Simulation summary

PET-OMat-S (machine-learned potential) run on Cd₂Se₄Sn (I4̄2m, tetragonal) finished: bulk modulus K = 23 GPa
PBEsol run on C₂Hf₄SnZn (P6̄m2, hexagonal) finished: bulk modulus K = 140 GPa
SevenNet-0 (machine-learned potential) run on Co₂LaMn (R3̄m, rhombohedral) finished: bulk modulus K = 92 GPa
PET-MAD-S 1.6 (machine-learned potential) run on LaNi₂OP (Cmcm, orthorhombic) finished: bulk modulus K = 135 GPa
PBEsol run on Al₂AsP (R3̄m, rhombohedral) finished: bulk modulus K = 71 GPa
MACE-MPA-0 (machine-learned potential) run on Hf2ZrNb6Mo3 (Cmmm) finished: bulk modulus K = 169 GPa
PET-OMat-S (machine-learned potential) run on AlAs₂B₅N₄ (P3m1, trigonal) finished: bulk modulus K = 189 GPa
MACE-MPA-0 (machine-learned potential) run on Ag₃AuSn (Cm, monoclinic) finished: bulk modulus K = 76 GPa
SOGGA run on FeIn₂RuSc₂ (Amm2, orthorhombic) finished: bulk modulus K = 122 GPa
PET-OMat-S (machine-learned potential) run on Ti2VSi3 (Amm2) finished: bulk modulus K = 145 GPa
MACE-MPA-0 (machine-learned potential) run on CoRhW₂ (I4/mmm, tetragonal) finished: bulk modulus K = 302 GPa
HISS run on AlNbO₄ (P2/c, monoclinic) finished: bulk modulus K = 237 GPa
r2SCAN run on AlTaTiW (F4̄3m, cubic) finished: bulk modulus K = 190 GPa
r2SCAN+D3(BJ) run on BiSb₃Se₆ (Cm, monoclinic) finished: bulk modulus K = 29 GPa
HSE06+D3(BJ) run on ZrSe2I2 (C2/m) finished: bulk modulus K = 23 GPa
PET-OMat-S (machine-learned potential) run on ScHf2B6 (P6/mmm) finished: bulk modulus K = 221 GPa
Stillinger-Weber (force field) run on Cd₂Hg₂SSe₃ (Pm, monoclinic) finished: bulk modulus K = 55 GPa
PBEsol run on Cl₆Cs₂GeMg (Fm3̄m, cubic) finished: bulk modulus K = 33 GPa
PBEsol run on Ag₂Mn (P4/nmm, tetragonal) (remark: not the ground state) finished: bulk modulus K = 120 GPa
PBEsol run on Mg6Zr2NbPb3 (C2/m) finished: bulk modulus K = 72 GPa
PBEsol run on CoNbP (P6̄2m, hexagonal) finished: bulk modulus K = 252 GPa
rVV10 run on Br₅ILi₂Te (Cm, monoclinic) finished: bulk modulus K = 17 GPa
PET-MAD-S 1.6 (machine-learned potential) run on Cd₃Mg₂SSe₄ (R3m, rhombohedral) finished: bulk modulus K = 50 GPa
PET-OMAD-S (machine-learned potential) run on alpha-quartz O₂Si (P3₂21, trigonal), pressure: 3 GPa finished: bulk modulus K = 47 GPa; vs lab value: O2Si (α-quartz, P3121) at ambient pressure: bulk modulus = 37.8 GPa (298 K, adiabatic)
PET-MAD-S 1.6 (machine-learned potential) run on MoTa₂V (P4/mmm, tetragonal) finished: bulk modulus K = 164 GPa
PET-OMat-S+D3(BJ) (machine-learned potential) run on AgAlHg₂Te₄ (I4̄2m, tetragonal) finished: bulk modulus K = 43 GPa
LDA run on In2SnF4 (I4/mmm) finished: bulk modulus K = 41 GPa
PET-OMat-S (machine-learned potential) run on Ag₄ScY (Cmmm, orthorhombic) finished: bulk modulus K = 78 GPa
Stillinger-Weber (force field) run on Cd₃Te₄Zn (Pmm2, orthorhombic) finished: bulk modulus K = 45 GPa
PET-OMAD-S+D3(BJ) (machine-learned potential) run on Cu3VSe3Te (R3m) finished: bulk modulus K = 45 GPa
PBEsol run on S₂SnZn (C2/m, monoclinic) finished: bulk modulus K = 60 GPa
PBEsol run on Hf₂N₄VZr (P3m1, trigonal) finished: bulk modulus K = 278 GPa